Calculated properties

Within HSE06, Mg3NiO4 in Pm-3m is found to have a mean atomic volume of 9 Å^3/atom.

Ca$_{2}$NiPt in No. 225 was studied in r²SCAN, where its mean atomic volume equals 20 Å^3/atom.

BiBr$_{2}$Sn in No. 164 was studied in HSE06, where its calculated E$_{g}$ (direct) equals 0.36 eV.

Within r²SCAN, BaCr$_{3}$S$_{3}$ in No. 176 is found to have a largest atomic magnetic moment of 3.29 μ_B, a magnetic polarization J of 0.32 T, a magnitude of the spin polarisation of the Fermi-level density of states of 100 % and an E(lowest non-FM order) − E(FM) of -296 meV per magnetic atom.